According to RPBE + transition-state theory with r²SCAN vibrations, orthorhombic HfAl in Cmcm (no deviation from stoichiometry) (remark: the same calculation in r2SCAN missed its lab check on diffusion in compounds; a lower path may exist) has an activation energy for net-transport (not tracer) diffusion of Hf along the a axis at 300 °C of 4.24 eV, a base-10 logarithm of the net-transport diffusion coefficient of hafnium along [100], as distinct from its tracer value, in cm²/s at 100 °C of -57.2, a base-10 logarithm of the net-transport diffusion coefficient of hafnium along [100], as distinct from its tracer value, in cm²/s at 300 °C of -37.2 and a base-10 logarithm of the net-transport diffusion coefficient of hafnium along [100], as distinct from its tracer value, in cm²/s at 400 °C of -31.6.

At the RPBE + transition-state theory with r²SCAN vibrations level, orthorhombic hafnium disilicide in Cmcm (0.2 at.% Hf-rich) (remark: the same calculation in r2SCAN missed its lab check on diffusion in compounds; a lower path may exist) shows an E<sub>a</sub> of Hf net-transport diffusivity (not tracer) at 300 °C, ∥ c of 2.48 eV, a log10 of the mass-transport (non-tracer) diffusion coefficient of Hf along the c axis in cm²/s at 100 °C of -39.3, a log10 of the mass-transport (non-tracer) diffusion coefficient of Hf along the c axis in cm²/s at 300 °C of -27.6 and a log10 of the mass-transport (non-tracer) diffusion coefficient of Hf along the c axis in cm²/s at 400 °C of -24.3.